Computed values

NiAl (Pm-3m, #221), atomic oxygen adsorbed on the (110) surface, unreconstructed vicinal (5 4 -1) surface, steps along [1-11], terrace width 10.5 Å, one O atom per 9.9 Å of step length by RPBE on rescaled PBEsol geometries (remark: the same calculation in r2SCAN+rVV10 missed its lab check) => step binding energy (most stable step site vs. most stable terrace site, positive if the step is favored) 0.27 eV, step energy change Δβ per unit length (O moved from terrace to step) -27 meV/Å, log10 of the step-to-terrace site occupancy ratio (most stable site of each, dilute Boltzmann estimate at 25 °C) 4.6, log10 of the step-to-terrace site occupancy ratio (most stable site of each, dilute Boltzmann estimate at 200 °C) 2.9, log10 of the step-to-terrace site occupancy ratio (most stable site of each, dilute Boltzmann estimate at 400 °C) 2.0
RuAl (Pm-3m), adsorbed atomic N on the (110) surface, unreconstructed, with the step along [1-11], on the vicinal (5 4 -1) surface with terraces 10.9 Å wide, one N per 10.3 Å of step by RPBE on rescaled PBEsol geometries (remark: the same calculation in r2SCAN+rVV10 missed its lab check) => step binding energy (most stable step site vs. most stable terrace site, positive if the step is favored) 0.13 eV, step energy change Δβ per unit length (N moved from terrace to step) -13 meV/Å, log10 of the step-to-terrace site occupancy ratio (most stable site of each, dilute Boltzmann estimate at 25 °C) 2.2, log10 of the step-to-terrace site occupancy ratio (most stable site of each, dilute Boltzmann estimate at 200 °C) 1.4, log10 of the step-to-terrace site occupancy ratio (most stable site of each, dilute Boltzmann estimate at 400 °C) 1.0
Cu (Fm-3m, #225), magnesium as a solute on the (111) face, unreconstructed stepped (557) surface with 12.4 Å wide terraces and close-packed A-type steps ({100}-type microfacets), one Mg every 7.6 Å along the step direction by DFT-PBEsol (remark: the same calculation in r2SCAN+rVV10 missed its lab check) => step binding energy (most stable step site vs. most stable terrace site, positive if the step is favored) 0.21 eV, step energy change Δβ per unit length (Mg moved from terrace to step) -28 meV/Å, log10 of the step-to-terrace site occupancy ratio (most stable site of each, dilute Boltzmann estimate at 25 °C) 3.6, log10 of the step-to-terrace site occupancy ratio (most stable site of each, dilute Boltzmann estimate at 200 °C) 2.3, log10 of the step-to-terrace site occupancy ratio (most stable site of each, dilute Boltzmann estimate at 400 °C) 1.6
Ir (Fm-3m, #225), tin as a solute on the (111) face, unreconstructed stepped (332) slab, type-B close-packed step edge with a triangular microfacet, terraces 12.5 Å across, 8.1 Å of step per Sn atom by DFT-PBEsol (remark: the same calculation in r2SCAN+rVV10 missed its lab check) => step binding energy (most stable step site vs. most stable terrace site, positive if the step is favored) 0.82 eV, step energy change Δβ per unit length (Sn moved from terrace to step) -101 meV/Å, log10 of the step-to-terrace site occupancy ratio (most stable site of each, dilute Boltzmann estimate at 25 °C) 13.9, log10 of the step-to-terrace site occupancy ratio (most stable site of each, dilute Boltzmann estimate at 200 °C) 8.7, log10 of the step-to-terrace site occupancy ratio (most stable site of each, dilute Boltzmann estimate at 400 °C) 6.1
Mo (Im-3m, #229), magnesium as a solute on the (110) face, unreconstructed vicinal (5 4 -1) surface, steps along [1-11], terrace width 11.5 Å, one Mg atom per 8.1 Å of step length by RPBE on rescaled PBEsol geometries (remark: the same calculation in r2SCAN+rVV10 missed its lab check) => step binding energy (most stable step site vs. most stable terrace site, positive if the step is favored) 0.36 eV, step energy change Δβ per unit length (Mg moved from terrace to step) -43 meV/Å, log10 of the step-to-terrace site occupancy ratio (most stable site of each, dilute Boltzmann estimate at 25 °C) 6.1, log10 of the step-to-terrace site occupancy ratio (most stable site of each, dilute Boltzmann estimate at 200 °C) 3.8, log10 of the step-to-terrace site occupancy ratio (most stable site of each, dilute Boltzmann estimate at 400 °C) 2.7
Co (Fm-3m), adsorbed atomic Cl on the (111) surface, unreconstructed, with the B step (close-packed, with a triangular microfacet), on the vicinal (332) surface with terraces 11.3 Å wide, one Cl per 7.3 Å of step by RPBE on rescaled PBEsol geometries (remark: the same calculation in r2SCAN+rVV10 missed its lab check) => step binding energy (most stable step site vs. most stable terrace site, positive if the step is favored) 0.37 eV, step energy change Δβ per unit length (Cl moved from terrace to step) -50 meV/Å, log10 of the step-to-terrace site occupancy ratio (most stable site of each, dilute Boltzmann estimate at 25 °C) 6.3, log10 of the step-to-terrace site occupancy ratio (most stable site of each, dilute Boltzmann estimate at 200 °C) 4.0, log10 of the step-to-terrace site occupancy ratio (most stable site of each, dilute Boltzmann estimate at 400 °C) 2.8